Calculated properties

Hf2N2S (P63/mmc, hexagonal); LDA; computed band-gap energy: 0.8 eV
Pb2HfSnO6 (P4/mmm, tetragonal); HSE06@PBE; computed band-gap energy: 3.6 eV
AlBN2 (P3m1, trigonal), at 4 GPa; HSE06@PBE; computed band-gap energy: 5.5 eV
ordered CdS0.5Se0.5 (Cm, monoclinic); PBE0@PBE; computed band-gap energy: 2.4 eV